Relaxed structures from a DFT study of an O vacancy near the interface of HfO2 on GaAs(110)

They can include metastable forms and reference structures, such as a clean host or a free molecule. Learned potentials proposed many of the starting structures, and made any amorphous part.

A periodic cell (As48Ga48H4Hf39O77, charge +1, net moment 1 μB), relaxed in r2SCAN:
216
Lattice="11.3358 0 0 0 12.0234 0 -0.0142 0.5917 27.5038" pbc="T T T"
Ga 8.246 2.296 0.139
As 1.229 0.124 0.293
As 6.919 4.388 0.304
Ga 2.813 2.066 0.431
As 1.288 4.061 0.424
Ga 8.688 10.395 0.463
Ga 8.502 6.202 0.619
Ga 2.628 10.165 0.583
As 1.244 8.098 0.69
As 7.324 8.349 0.654
Ga 2.591 6.054 0.798
Ga 5.829 0.204 2.182
As 9.812 2.192 2.22
Ga 0.006 0.24 2.397
As 4.28 2.136 2.41
Ga 5.642 4.19 2.414
As 4.293 10.255 2.365
Ga 11.294 4.107 2.472
As 4.295 6.22 2.493
Ga 5.679 8.252 2.502
As 9.945 10.265 2.543
As 9.935 6.158 2.562
Ga 11.236 8.215 2.691
As 7.055 0.178 4.343
Ga 8.489 2.166 4.317
As 1.419 0.219 4.415
Ga 2.901 2.168 4.441
As 1.448 4.161 4.422
As 7.055 4.157 4.428
Ga 2.854 10.248 4.397
Ga 2.839 6.193 4.483
Ga 8.451 6.161 4.503
As 1.454 8.217 4.542
As 7.081 8.201 4.498
Ga 8.473 10.228 4.49
Ga -0.002 0.189 6.426
Ga 5.666 0.177 6.369
As 9.905 2.181 6.351
Ga 0.005 4.172 6.411
As 4.235 10.209 6.425
As 4.249 2.17 6.476
Ga 5.658 4.17 6.454
As 4.254 6.181 6.485
As 9.919 6.179 6.464
Ga 5.648 8.203 6.479
Ga 11.33 8.194 6.511
As 9.923 10.2 6.473
Ga 8.493 2.18 8.369
As 1.42 4.177 8.418
Ga 2.809 10.205 8.432
As 7.095 12.183 8.362
Ga 2.817 2.159 8.47
As 7.072 4.174 8.461
Ga 2.833 6.178 8.486
Ga 8.49 6.177 8.457
As 1.42 8.176 8.499
As 7.078 8.19 8.471
Ga 8.514 10.181 8.482
As 1.38 12.197 8.46
Ga 5.664 12.179 10.341
As 9.915 2.196 10.38
Ga 0.01 4.182 10.404
As 4.207 10.194 10.437
As 4.231 2.148 10.476
Ga 5.632 4.156 10.463
As 4.254 6.179 10.498
As 9.889 6.165 10.471
Ga 0.007 8.139 10.5
Ga 5.639 8.209 10.454
As 9.943 10.145 10.502
Ga 11.308 12.198 10.482
As 7.243 12.161 12.23
Ga 8.466 2.254 12.341
As 1.491 4.15 12.385
Ga 8.349 6.198 12.385
Ga 2.751 10.19 12.435
As 6.983 4.185 12.515
As 1.445 8.107 12.513
As 6.949 8.189 12.507
Ga 8.511 10.078 12.495
As 1.389 12.206 12.495
Ga 2.909 2.115 12.564
Ga 2.925 6.138 12.569
Ga 5.638 12.082 13.95
Ga 11.22 4.37 14.144
As 10.011 2.194 14.28
As 9.687 6.213 14.424
Ga 11.206 8.154 14.375
As 4.065 10.246 14.424
Ga 5.509 8.262 14.545
Ga 11.289 12.106 14.479
As 4.296 2.045 14.577
Ga 5.651 4.128 14.631
As 9.841 10.151 14.604
As 4.102 6.173 14.759
H 9.054 2.212 15.442
O 6.429 11.706 15.623
O 0.85 4.711 15.82
H 6.466 8.389 15.771
O 7.074 4.125 16.024
O 0.599 12.365 16.184
O 0.474 7.948 16.295
Hf 4.338 11.971 16.627
Hf 8.303 5.69 16.75
Hf 1.772 6.397 16.767
O 8.666 7.978 17.191
Hf 10.209 9.178 17.233
Hf 11.231 3.837 17.336
O 9.247 3.981 17.344
Hf 7.184 11.654 17.421
O 3.137 1.28 17.504
O 5.79 1.255 17.5
O 6.521 6.349 17.467
O 2.768 10.834 17.556
Hf 7.02 2.816 17.68
O 2.907 4.965 17.736
O 3.232 7.534 17.662
O 8.385 1.274 17.791
O 5.365 10.532 17.79
O 8.946 10.676 17.77
O 5.161 3.872 17.888
Hf 1.265 12.351 17.959
O 1.235 2.649 18.139
Hf 4.676 5.954 18.126
O 0.298 5.598 18.191
Hf 3.392 3.026 18.457
Hf 3.741 9.404 18.52
O 0.015 10.669 18.642
O 8.804 6.093 18.736
Hf 7.42 7.629 18.963
O 10.78 8.161 18.968
O 10.971 1.195 19.137
O 5.284 7.773 19.274
Hf 9.45 11.983 19.371
O 7.294 11.772 19.537
O 7.218 3.306 19.688
Hf 10.555 6.316 19.802
O 2.165 9.224 19.877
O 2.072 0.769 19.988
O 7.722 9.232 20.024
O 4.487 2.158 20.102
O 2.347 3.727 20.092
O 4.888 5.242 20.059
Hf 0.189 9.426 20.33
O 4.278 10.409 20.265
Hf 0.834 2.345 20.47
Hf 6.364 10.533 20.725
O 7.259 6.758 20.815
O 9.016 1.375 20.899
Hf 8.844 3.451 20.949
O 10.088 10.784 21.022
Hf 5.611 3.481 21.064
O 0.771 6.358 21.084
O 9.482 5.336 21.181
Hf 3.574 0.61 21.29
Hf 5.277 6.846 21.307
O 3.302 7.108 21.462
O 10.131 8.049 21.499
Hf 2.343 5.132 21.592
O 5.484 12.117 21.724
Hf 3.143 9.202 21.765
O 5.314 8.845 21.922
O 0.242 1.26 22.099
O 0.934 3.696 22.125
O 7.325 4.329 22.147
O 1.134 8.995 22.207
O 4.177 4.288 22.322
O 7.591 10.892 22.426
O 2.956 1.887 22.623
Hf 8.192 6.283 22.607
Hf 9.235 9.604 22.635
O 3.082 11.086 22.602
Hf 9.713 0.867 22.789
O 5.993 2.33 22.771
O 9.392 2.998 22.838
Hf 0.279 7.273 23.03
O 5.934 6.495 23.197
O 7.785 8.279 23.274
O 1.852 5.911 23.403
Hf 6.312 12.285 23.51
O 10.039 6.085 23.571
O 10.081 11.131 23.742
Hf 0.969 2.438 23.769
Hf 5.844 8.669 23.942
Hf 4.277 3.042 24.038
O 3.561 8.828 23.955
O 8.003 1.144 24.053
Hf 7.696 3.177 24.056
O 10.281 8.61 24.079
O 5.572 10.604 24.367
O 7.878 5.348 24.497
O 4.627 0.97 24.561
O 10.717 1.447 24.574
Hf 3.426 11.413 24.594
O 1.74 12.476 24.692
O 2.452 3.235 24.856
O 0.218 4.241 24.871
O 4.064 5.035 24.87
O 6.006 3.538 25.045
O 0.885 7.298 25.141
Hf 5.88 5.678 25.241
Hf 2.071 5.266 25.305
O 0.965 9.898 25.295
Hf 9.873 5.136 25.372
Hf 11.305 11.693 25.379
O 5.739 7.621 25.575
Hf 2.55 8.56 25.669
O 8.888 3.412 25.809
Hf 10.721 8.61 26.013
O 3.413 10.329 26.327
O 3.111 6.8 26.428
O 9.735 6.838 26.54
O 9.991 10.45 26.552
H 3.876 2.641 26.794
H 6.399 8.919 26.972
As 7.046 0.742 27.484

A periodic cell (As48Ga48H4Hf39O77, charge +2), relaxed in HSE06:
216
Lattice="11.3358 0 0 0 12.0234 0 -0.0142 0.5917 27.5038" pbc="T T T"
Ga 8.208 2.271 0.125
As 1.225 0.114 0.304
As 6.894 4.372 0.293
Ga 2.809 2.056 0.432
As 1.283 4.043 0.42
Ga 8.669 10.384 0.475
Ga 8.489 6.177 0.627
As 7.314 8.325 0.647
Ga 2.646 10.17 0.583
As 1.284 8.086 0.72
Ga 2.603 6.02 0.804
Ga 5.821 0.188 2.194
As 9.786 2.174 2.201
Ga 11.315 0.224 2.398
As 4.266 2.113 2.412
Ga 5.627 4.165 2.413
As 4.293 10.24 2.37
Ga 11.279 4.083 2.467
As 4.291 6.198 2.504
Ga 5.671 8.231 2.498
As 9.923 10.247 2.55
As 9.926 6.135 2.56
Ga 11.216 8.199 2.699
Ga 8.474 2.144 4.31
As 1.396 0.198 4.409
As 7.039 0.159 4.356
Ga 2.88 2.144 4.438
As 1.428 4.135 4.42
As 7.041 4.134 4.419
Ga 2.833 10.229 4.383
Ga 8.434 6.139 4.497
Ga 2.814 6.169 4.481
As 1.437 8.197 4.543
As 7.066 8.178 4.496
Ga 8.451 10.206 4.5
As 9.884 2.155 6.345
Ga 5.644 0.154 6.383
Ga 11.309 0.163 6.419
Ga 5.63 4.144 6.435
Ga 11.321 4.143 6.41
As 4.215 10.185 6.404
As 4.225 2.143 6.474
As 4.226 6.155 6.482
As 9.903 6.152 6.453
Ga 5.62 8.175 6.469
Ga 11.305 8.17 6.506
As 9.899 10.176 6.48
Ga 8.465 2.152 8.356
As 1.393 4.143 8.425
As 7.046 4.145 8.435
Ga 8.46 6.147 8.428
Ga 2.781 10.177 8.393
As 7.068 12.158 8.39
Ga 2.792 2.128 8.466
Ga 2.799 6.148 8.479
As 1.391 8.151 8.495
As 7.053 8.159 8.461
Ga 8.482 10.155 8.482
As 1.353 12.167 8.451
As 9.878 2.162 10.373
Ga 5.608 4.12 10.428
Ga 11.313 4.148 10.409
As 9.859 6.129 10.436
Ga 5.611 8.168 10.439
As 4.191 10.16 10.384
Ga 5.639 12.148 10.377
As 4.206 2.116 10.475
As 4.225 6.141 10.489
Ga 11.293 8.11 10.481
As 9.901 10.125 10.509
Ga 11.273 12.173 10.466
Ga 8.44 2.189 12.34
Ga 8.335 6.151 12.344
Ga 2.681 10.157 12.306
As 7.184 12.115 12.322
As 1.442 4.117 12.404
As 6.968 4.138 12.467
Ga 2.874 6.108 12.54
As 1.403 8.079 12.485
As 6.937 8.141 12.493
Ga 8.485 10.039 12.511
As 1.363 12.187 12.471
Ga 2.88 2.107 12.552
Ga 5.556 12.145 14.039
Ga 11.19 4.257 14.201
As 9.975 2.102 14.277
As 9.719 6.178 14.35
As 4.028 10.173 14.262
Ga 11.183 8.14 14.357
Ga 5.605 4.146 14.533
Ga 5.48 8.213 14.499
Ga 11.304 12.041 14.48
As 4.194 2.074 14.622
As 9.814 10.117 14.625
As 4.061 6.147 14.737
H 9.014 2.097 15.435
H 6.379 8.463 15.775
O 7.044 4.303 15.874
O 0.705 4.567 15.915
O 6.043 11.776 15.908
O 0.693 12.239 16.166
O 0.412 7.904 16.322
Hf 4.065 11.645 16.486
Hf 8.308 5.767 16.63
Hf 1.669 6.28 16.729
O 8.641 7.969 17.143
O 9.11 3.926 17.245
Hf 10.217 9.131 17.267
O 7.481 1.259 17.417
O 6.486 6.334 17.403
Hf 11.122 3.745 17.532
O 2.57 10.591 17.532
O 3.259 1.066 17.597
Hf 7.114 3.096 17.6
Hf 7.075 11.297 17.584
O 2.905 4.853 17.658
O 3.129 7.409 17.651
O 9.019 10.809 17.715
O 5.164 3.678 17.79
O 5.124 10.507 17.841
O 1.252 2.511 18.046
Hf 4.615 5.898 18.027
Hf 1.219 12.247 17.987
O 0.314 5.588 18.152
Hf 3.325 2.927 18.415
Hf 3.596 9.247 18.576
O 8.751 6.036 18.661
O 11.301 10.562 18.746
Hf 7.305 7.555 18.868
O 10.855 1.125 18.982
O 10.634 8.061 19.032
O 5.154 7.649 19.214
O 7.223 9.466 19.219
Hf 9.476 11.852 19.521
O 7.328 11.87 19.556
O 7.266 3.315 19.659
O 10.588 3.777 19.688
Hf 10.503 6.131 19.767
O 4.997 5.19 19.937
O 2.088 9.097 19.933
O 1.973 0.78 19.986
O 4.442 2.131 20.05
O 2.288 3.719 20.041
O 4.175 10.339 20.28
Hf 0.728 2.401 20.429
Hf 0.121 9.267 20.411
Hf 6.25 10.505 20.687
O 7.247 7.032 20.827
O 9.089 1.389 20.913
Hf 8.869 3.501 20.923
Hf 5.614 3.45 20.986
O 0.689 6.405 21.079
O 10.044 10.691 21.082
O 9.358 5.437 21.231
Hf 3.485 0.62 21.267
Hf 5.236 6.76 21.274
O 3.294 7.075 21.444
Hf 2.262 5.14 21.574
O 10.051 8.112 21.646
O 5.432 12.128 21.606
Hf 3.112 9.178 21.814
O 5.301 8.817 21.878
O 0.23 1.292 22.089
O 0.905 3.699 22.111
O 7.261 4.374 22.099
O 4.176 4.342 22.206
O 1.111 8.967 22.266
O 7.495 10.785 22.324
O 2.937 1.928 22.594
Hf 8.14 6.342 22.638
O 3.059 11.097 22.592
O 5.96 2.338 22.712
Hf 9.719 0.947 22.849
O 9.356 3.048 22.841
Hf 9.22 9.62 22.792
Hf 0.223 7.27 23.093
O 5.923 6.528 23.177
O 1.798 5.907 23.383
O 7.768 8.308 23.393
Hf 6.261 12.295 23.413
O 9.977 6.106 23.62
Hf 0.981 2.441 23.766
O 10.028 11.191 23.797
Hf 5.803 8.672 23.92
O 3.532 8.842 23.95
O 7.94 1.154 23.983
Hf 4.253 3.082 23.961
Hf 7.639 3.209 24.021
O 10.284 8.626 24.186
O 5.532 10.629 24.299
O 4.616 0.988 24.482
O 7.822 5.351 24.497
O 10.732 1.475 24.593
Hf 3.425 11.422 24.587
O 1.732 12.482 24.681
O 2.455 3.253 24.835
O 4.034 5.068 24.78
O 0.201 4.257 24.875
O 5.951 3.554 25.003
Hf 5.836 5.693 25.242
O 0.895 7.301 25.163
Hf 2.052 5.277 25.301
O 0.963 9.907 25.345
Hf 9.839 5.114 25.387
Hf 11.316 11.697 25.421
O 5.68 7.637 25.553
Hf 2.55 8.562 25.702
O 8.832 3.397 25.777
Hf 10.734 8.601 26.11
O 3.423 10.339 26.317
O 3.112 6.783 26.427
O 9.739 6.812 26.565
O 10.004 10.451 26.589
H 3.863 2.618 26.785
H 6.4 8.873 26.957
As 7.016 0.715 27.488

A periodic cell (As48Ga48H4Hf39O77, charge +1, net moment 1 μB), relaxed in HSE06:
216
Lattice="11.3358 0 0 0 12.0234 0 -0.0142 0.5917 27.5038" pbc="T T T"
Ga 8.246 2.303 0.116
As 1.243 0.138 0.292
As 6.926 4.398 0.289
Ga 2.83 2.075 0.434
As 1.316 4.07 0.445
Ga 8.697 10.404 0.464
Ga 8.521 6.199 0.628
Ga 2.648 10.183 0.573
As 1.266 8.115 0.703
As 7.338 8.344 0.652
Ga 2.614 6.069 0.798
Ga 5.848 0.21 2.19
As 9.824 2.199 2.206
Ga 0.018 0.247 2.398
As 4.298 2.138 2.415
Ga 5.659 4.194 2.408
As 4.311 10.262 2.366
Ga 11.315 4.108 2.485
As 4.315 6.228 2.501
Ga 5.7 8.258 2.507
As 9.956 10.27 2.548
As 9.959 6.16 2.569
Ga 11.252 8.224 2.704
Ga 8.514 2.171 4.308
As 1.435 0.22 4.423
As 7.077 0.183 4.35
Ga 2.921 2.17 4.449
As 1.468 4.162 4.444
As 7.075 4.16 4.423
Ga 2.876 10.252 4.401
Ga 2.86 6.195 4.494
Ga 8.473 6.164 4.508
As 7.103 8.206 4.507
Ga 8.494 10.233 4.502
As 1.476 8.22 4.553
As 9.932 2.183 6.346
Ga 0.022 0.188 6.445
Ga 5.692 0.177 6.377
Ga 0.032 4.175 6.441
As 4.26 10.209 6.433
As 4.273 2.17 6.486
Ga 5.684 4.17 6.452
As 4.279 6.181 6.499
As 9.94 6.18 6.474
Ga 0.017 8.194 6.523
Ga 5.675 8.203 6.493
As 9.945 10.2 6.486
Ga 8.521 2.179 8.356
Ga 2.837 10.198 8.442
As 7.119 12.18 8.375
Ga 2.844 2.159 8.483
As 1.45 4.178 8.46
As 7.096 4.172 8.463
Ga 2.865 6.178 8.509
Ga 8.516 6.175 8.468
As 1.448 8.171 8.51
As 7.099 8.189 8.498
Ga 8.543 10.178 8.499
As 1.412 12.194 8.485
Ga 5.668 12.164 10.342
As 9.974 2.191 10.352
As 4.247 2.145 10.494
Ga 0.064 4.186 10.472
Ga 5.638 4.162 10.452
As 4.266 6.182 10.538
As 9.931 6.157 10.477
Ga 0.06 8.12 10.525
Ga 5.665 8.211 10.493
As 10.002 10.136 10.509
As 4.208 10.188 10.465
Ga 0.018 12.192 10.523
Ga 8.425 2.244 12.207
As 7.263 12.131 12.212
Ga 8.393 6.179 12.378
As 1.511 4.143 12.505
As 7.009 4.179 12.477
As 7.022 8.192 12.527
Ga 8.578 10.083 12.49
Ga 2.758 10.182 12.481
Ga 2.949 2.116 12.601
As 1.488 8.077 12.553
As 1.409 12.222 12.584
Ga 2.995 6.114 12.664
Ga 5.676 12.041 13.952
As 9.907 2.219 14.191
Ga 11.228 4.357 14.292
As 9.69 6.199 14.434
Ga 11.248 8.123 14.407
As 4.116 10.202 14.431
As 4.368 2.012 14.581
Ga 5.735 4.089 14.613
Ga 5.59 8.226 14.563
As 9.911 10.175 14.625
Ga 11.243 12.224 14.555
As 4.271 6.115 14.8
H 8.899 2.192 15.321
O 6.452 11.644 15.626
H 6.494 8.444 15.823
O 7.135 4.005 16.013
O 0.544 4.39 16.108
O 0.372 7.846 16.318
O 0.338 0.918 16.353
Hf 4.364 11.935 16.632
Hf 8.377 5.528 16.79
Hf 1.491 6.156 17.008
Hf 10.964 2.789 17.082
O 8.594 7.854 17.105
Hf 10.088 9.027 17.163
O 9.23 3.79 17.441
O 6.556 6.201 17.433
Hf 7.201 11.534 17.418
O 5.82 1.142 17.525
O 3.158 1.256 17.506
O 2.69 10.824 17.503
O 8.415 1.179 17.691
Hf 7.005 2.743 17.679
O 2.924 4.87 17.654
O 3.092 7.435 17.69
O 5.311 10.477 17.777
O 9.014 10.625 17.776
O 5.166 3.79 17.85
Hf 4.639 5.925 17.992
Hf 1.341 12.371 18.056
O 1.281 2.712 18.193
Hf 3.371 3.03 18.461
O 0.379 5.767 18.497
Hf 3.643 9.315 18.469
O 8.828 6.059 18.736
O 0.05 10.924 18.832
O 10.83 1.461 18.901
Hf 7.35 7.531 18.893
O 10.67 8.319 19
O 5.225 7.697 19.166
Hf 9.456 12.044 19.333
O 7.338 11.77 19.516
O 7.21 3.258 19.677
O 7.561 9.222 19.797
Hf 10.508 6.452 19.88
O 2.097 9.232 19.852
O 1.972 0.836 19.978
O 4.899 5.227 19.981
O 4.44 2.168 20.104
O 2.349 3.805 20.112
O 4.235 10.322 20.201
Hf 0.766 2.535 20.428
Hf 0.145 9.533 20.372
Hf 6.309 10.513 20.64
O 7.229 6.787 20.796
O 9.04 1.402 20.86
Hf 8.844 3.475 20.921
Hf 5.596 3.501 21.023
O 10.011 10.854 21.073
O 9.444 5.368 21.199
O 0.708 6.419 21.199
Hf 3.503 0.67 21.284
Hf 5.243 6.814 21.255
O 3.277 7.128 21.412
O 10.099 8.134 21.521
Hf 2.311 5.202 21.611
O 5.414 12.118 21.63
Hf 3.121 9.216 21.73
O 5.286 8.825 21.876
O 0.246 1.336 22.031
O 0.916 3.76 22.13
O 7.293 4.337 22.124
O 1.109 9.052 22.207
O 4.18 4.346 22.295
O 7.491 10.826 22.368
O 3.057 11.116 22.549
O 2.932 1.943 22.622
Hf 8.156 6.289 22.601
Hf 9.739 0.896 22.746
O 5.953 2.337 22.734
Hf 9.199 9.641 22.678
O 9.365 3.009 22.81
Hf 0.258 7.327 23.069
O 5.91 6.513 23.163
O 7.768 8.282 23.276
O 1.864 5.98 23.436
Hf 6.272 12.289 23.411
O 10.008 6.139 23.582
Hf 0.978 2.458 23.74
O 10.041 11.172 23.755
Hf 5.826 8.685 23.889
O 3.523 8.889 23.936
O 7.973 1.135 23.957
Hf 4.268 3.069 24.011
Hf 7.676 3.168 24.023
O 10.251 8.653 24.119
O 5.538 10.624 24.314
O 4.61 0.973 24.5
O 10.729 1.467 24.53
O 7.856 5.347 24.474
Hf 3.424 11.403 24.558
O 1.732 12.475 24.664
O 2.442 3.258 24.844
O 0.209 4.282 24.874
O 4.055 5.045 24.867
O 5.994 3.557 25.011
Hf 5.867 5.699 25.211
O 0.866 7.335 25.169
Hf 2.061 5.278 25.313
O 0.949 9.917 25.313
Hf 9.848 5.153 25.353
Hf 11.303 11.714 25.37
O 5.729 7.646 25.529
Hf 2.54 8.58 25.668
O 8.869 3.414 25.778
Hf 10.715 8.628 26.043
O 3.406 10.348 26.311
O 3.106 6.821 26.422
O 9.734 6.838 26.546
O 9.997 10.482 26.566
H 3.891 2.647 26.791
H 6.421 8.868 26.962
As 7.05 0.745 27.492

A periodic cell (As48Ga48H4Hf39O77, charge +1, net moment 1 μB), relaxed in HSE06:
216
Lattice="11.3358 0 0 0 12.0234 0 -0.0142 0.5917 27.5038" pbc="T T T"
As 7.057 0.121 -0.002
Ga 8.223 2.276 0.136
As 1.25 0.109 0.3
As 6.905 4.377 0.285
Ga 2.836 2.05 0.435
As 1.323 4.041 0.436
Ga 8.694 10.376 0.483
Ga 8.51 6.167 0.63
Ga 2.662 10.158 0.574
As 1.292 8.081 0.713
As 7.336 8.319 0.651
Ga 2.63 6.028 0.8
Ga 5.851 0.19 2.2
As 9.821 2.181 2.206
Ga 0.019 0.23 2.404
As 4.301 2.119 2.416
Ga 5.66 4.176 2.416
As 4.313 10.245 2.372
Ga 11.314 4.091 2.472
As 4.32 6.209 2.508
Ga 5.701 8.241 2.508
As 9.957 6.142 2.564
As 9.962 10.252 2.555
Ga 11.256 8.203 2.706
Ga 8.517 2.16 4.315
As 1.436 0.214 4.425
As 7.082 0.172 4.353
Ga 2.923 2.161 4.448
As 1.469 4.154 4.423
As 7.081 4.15 4.424
Ga 2.874 10.243 4.405
Ga 2.861 6.186 4.498
Ga 8.476 6.156 4.51
As 7.107 8.197 4.501
Ga 8.499 10.222 4.508
As 1.476 8.21 4.557
Ga 0.023 0.19 6.449
Ga 5.694 0.175 6.377
As 9.932 2.183 6.35
Ga 0.032 4.176 6.415
As 4.261 10.209 6.433
As 4.278 2.169 6.481
Ga 5.688 4.17 6.453
As 4.284 6.182 6.499
As 9.942 6.18 6.472
Ga 0.022 8.193 6.534
Ga 5.676 8.204 6.484
As 9.951 10.2 6.489
Ga 8.52 2.185 8.367
As 1.46 4.188 8.41
Ga 2.842 10.211 8.447
As 7.122 12.186 8.373
Ga 2.849 2.167 8.478
As 7.096 4.18 8.463
Ga 2.874 6.187 8.514
Ga 8.516 6.187 8.468
As 1.456 8.181 8.519
As 7.101 8.201 8.482
Ga 8.549 10.186 8.5
As 1.417 12.203 8.483
Ga 5.679 12.192 10.344
As 9.991 2.205 10.351
Ga 0.072 4.207 10.404
As 4.244 2.158 10.495
Ga 5.639 4.175 10.456
As 4.268 6.203 10.55
As 9.935 6.175 10.469
Ga 0.066 8.137 10.539
Ga 5.651 8.23 10.462
As 4.208 10.215 10.472
As 10.007 10.154 10.507
Ga 0.027 12.204 10.524
As 7.283 12.18 12.213
Ga 8.498 2.272 12.253
As 1.529 4.181 12.388
Ga 8.39 6.219 12.37
As 7.047 4.191 12.459
As 7.016 8.226 12.473
Ga 8.562 10.109 12.472
Ga 2.751 10.196 12.493
Ga 2.922 2.145 12.595
As 1.465 8.105 12.589
As 1.393 12.231 12.605
Ga 2.997 6.145 12.692
Ga 5.661 12.096 13.922
As 10.047 2.336 14.232
Ga 0.001 4.528 14.209
As 9.662 6.248 14.432
Ga 11.186 8.19 14.431
As 4.143 10.234 14.427
Ga 5.654 8.263 14.539
Ga 11.159 12.18 14.539
As 4.362 2.065 14.571
Ga 5.742 4.149 14.555
As 9.79 10.189 14.646
As 4.342 6.169 14.804
H 8.952 2.365 15.294
O 1.047 5.047 15.604
O 6.44 11.713 15.604
H 6.596 8.512 15.767
O 7.095 4.083 16.011
O 0.382 8.047 16.346
O 0.13 0.639 16.445
Hf 4.334 11.981 16.614
Hf 8.369 5.591 16.778
Hf 1.509 6.301 16.939
O 8.654 7.955 17.201
Hf 10.192 9.142 17.284
Hf 10.372 2.225 17.353
O 9.19 3.842 17.433
O 6.555 6.278 17.434
Hf 7.194 11.613 17.374
O 5.804 1.187 17.514
O 3.025 1.26 17.453
O 8.465 1.327 17.538
O 2.715 10.811 17.5
O 3.214 7.524 17.638
Hf 6.884 2.846 17.651
O 2.872 4.967 17.748
O 5.057 3.792 17.839
O 5.34 10.53 17.763
O 8.976 10.722 17.801
Hf 4.633 5.969 17.977
Hf 1.288 12.233 18.062
O 0.957 2.565 18.184
O 0.265 5.67 18.303
Hf 3.173 3.071 18.381
Hf 3.7 9.334 18.468
O 8.748 6.041 18.744
O 0.041 10.597 18.731
Hf 7.397 7.6 18.898
O 10.703 1.098 19.058
O 10.627 8.156 19.057
O 5.267 7.759 19.203
O 7.268 11.829 19.486
Hf 9.327 11.753 19.588
O 7.156 3.215 19.668
Hf 10.513 6.256 19.767
O 7.655 9.306 19.845
O 2.143 9.145 19.865
O 1.888 0.728 19.985
O 4.315 2.173 20.037
O 4.925 5.238 19.973
O 2.212 3.756 20.053
O 4.217 10.373 20.213
Hf 0.69 2.43 20.439
Hf 0.183 9.323 20.398
Hf 6.279 10.512 20.649
O 7.263 6.838 20.81
O 8.941 1.289 20.972
Hf 8.757 3.39 20.969
Hf 5.511 3.462 20.97
O 0.698 6.423 21.121
O 10.1 10.69 21.121
Hf 3.477 0.617 21.241
O 9.441 5.249 21.17
Hf 5.263 6.813 21.237
O 3.295 7.084 21.437
Hf 2.264 5.167 21.575
O 10.068 8.06 21.62
O 5.413 12.137 21.605
Hf 3.131 9.177 21.745
O 5.294 8.838 21.866
O 0.164 1.289 22.076
O 0.877 3.7 22.108
O 7.24 4.335 22.109
O 4.103 4.284 22.246
O 1.137 8.969 22.238
O 7.517 10.851 22.343
O 2.895 1.88 22.592
Hf 8.164 6.259 22.575
O 3.056 11.08 22.552
O 5.927 2.335 22.715
Hf 9.19 9.578 22.739
Hf 9.673 0.884 22.869
O 9.31 2.989 22.863
Hf 0.224 7.269 23.07
O 5.889 6.505 23.156
O 7.748 8.259 23.317
O 1.796 5.9 23.394
Hf 6.248 12.285 23.404
O 9.988 6.071 23.58
Hf 0.948 2.421 23.746
O 10.009 11.14 23.811
Hf 5.802 8.658 23.899
O 3.532 8.845 23.936
O 7.91 1.134 24.039
Hf 4.229 3.046 23.975
Hf 7.612 3.175 24.05
O 10.256 8.603 24.163
O 5.531 10.61 24.288
O 4.589 0.959 24.487
O 7.817 5.329 24.47
O 10.713 1.444 24.598
Hf 3.41 11.386 24.554
O 1.714 12.444 24.662
O 2.422 3.226 24.83
O 4.015 5.041 24.796
O 0.182 4.241 24.885
O 5.927 3.541 25.022
Hf 5.823 5.687 25.201
O 0.884 7.289 25.164
Hf 2.038 5.254 25.301
O 0.954 9.879 25.327
Hf 9.82 5.11 25.361
Hf 11.305 11.673 25.409
O 5.694 7.627 25.54
Hf 2.55 8.546 25.676
O 8.825 3.393 25.788
Hf 10.732 8.583 26.081
O 3.414 10.323 26.303
O 3.112 6.777 26.418
O 9.739 6.794 26.554
O 10.012 10.432 26.598
H 3.883 2.623 26.78
H 6.421 8.864 26.96
